DFT results

r2SCAN meta-GGA run on ErPt₂Si₂ [I4/mmm, tetragonal] finished: average partial charge on erbium by Bader partitioning = 1.74 e, average partial charge on platinum by Bader partitioning = -1.38 e, average partial charge on silicon by Bader partitioning = 0.51 e
r²SCAN+U run on Li4MnTaO6 [C2] finished: average partial charge on lithium by Bader partitioning = 0.90 e, average partial charge on manganese by Bader partitioning = 1.79 e, average partial charge on tantalum by Bader partitioning = 2.95 e, average partial charge on oxygen by Bader partitioning = -1.39 e
r2SCAN meta-GGA run on LaMgPd₄Sn₂ [R3̄m, rhombohedral] finished: average partial charge on lanthanum by Bader partitioning = 1.60 e, average partial charge on magnesium by Bader partitioning = 1.61 e, average partial charge on palladium by Bader partitioning = -0.94 e, average partial charge on tin by Bader partitioning = 0.28 e
r2SCAN meta-GGA run on Ca2GaSn2 [P4/mbm] finished: average partial charge on calcium by Bader partitioning = 1.35 e, average partial charge on gallium by Bader partitioning = -0.51 e, average partial charge on tin by Bader partitioning = -1.09 e
r²SCAN+rVV10 run on AuBr₆I₂Rb [P1̄, triclinic] finished: average partial charge on rubidium by Bader partitioning = 0.86 e, average partial charge on gold by Bader partitioning = 0.54 e, average partial charge on iodine by Bader partitioning = 0.19 e, average partial charge on bromine by Bader partitioning = -0.30 e
r2SCAN meta-GGA run on PdPt₅Rh₆ [Immm, orthorhombic] finished: average partial charge on rhodium by Bader partitioning = 0.17 e, average partial charge on palladium by Bader partitioning = 0.02 e, average partial charge on platinum by Bader partitioning = -0.20 e
r2SCAN meta-GGA run on As₃Co₆MgP [P6̄m2, hexagonal] finished: average partial charge on magnesium by Bader partitioning = 1.67 e, average partial charge on cobalt by Bader partitioning = 0.13 e, average partial charge on arsenic by Bader partitioning = -0.63 e, average partial charge on phosphorus by Bader partitioning = -0.55 e
r²SCAN+rVV10 run on Br₆GaK₂Na₃ [C2/m, monoclinic] finished: average partial charge on potassium by Bader partitioning = 0.83 e, average partial charge on sodium by Bader partitioning = 0.88 e, average partial charge on gallium by Bader partitioning = 0.66 e, average partial charge on bromine by Bader partitioning = -0.82 e
r2SCAN meta-GGA run on La₂RhZn₁₆ [R3m, rhombohedral] finished: average partial charge on lanthanum by Bader partitioning = 1.41 e, average partial charge on rhodium by Bader partitioning = -0.79 e, average partial charge on zinc by Bader partitioning = -0.13 e
r2SCAN meta-GGA run on Al₃CuSc₃ [Imm2, orthorhombic] finished: average partial charge on scandium by Bader partitioning = 1.36 e, average partial charge on copper by Bader partitioning = -1.81 e, average partial charge on aluminum by Bader partitioning = -0.76 e
r2SCAN meta-GGA run on Ca₂Pd₁₅Sr₂ [R3̄m, rhombohedral] finished: average partial charge on strontium by Bader partitioning = 1.42 e, average partial charge on calcium by Bader partitioning = 1.34 e, average partial charge on palladium by Bader partitioning = -0.37 e
r2SCAN meta-GGA run on Nb₃Zr₄ [P2₁/m, monoclinic] finished: average partial charge on zirconium by Bader partitioning = 0.35 e, average partial charge on niobium by Bader partitioning = -0.46 e
r²SCAN+rVV10 run on MnTiSe3 [P21/m] finished: average partial charge on manganese by Bader partitioning = 1.17 e, average partial charge on titanium by Bader partitioning = 1.70 e, average partial charge on selenium by Bader partitioning = -0.95 e
r2SCAN meta-GGA run on Ca₂In₃Sn₃ [Pmmm, orthorhombic] finished: average partial charge on calcium by Bader partitioning = 1.32 e, average partial charge on indium by Bader partitioning = -0.26 e, average partial charge on tin by Bader partitioning = -0.61 e
r²SCAN+U run on CrLaMnO₆ [P3̄1c, trigonal] finished: average partial charge on lanthanum by Bader partitioning = 2.31 e, average partial charge on manganese by Bader partitioning = 2.03 e, average partial charge on chromium by Bader partitioning = 2.20 e, average partial charge on oxygen by Bader partitioning = -1.09 e
r²SCAN+rVV10 run on Mg4GeSe6 [Cc] finished: average partial charge on magnesium by Bader partitioning = 1.66 e, average partial charge on germanium by Bader partitioning = 1.05 e, average partial charge on selenium by Bader partitioning = -1.28 e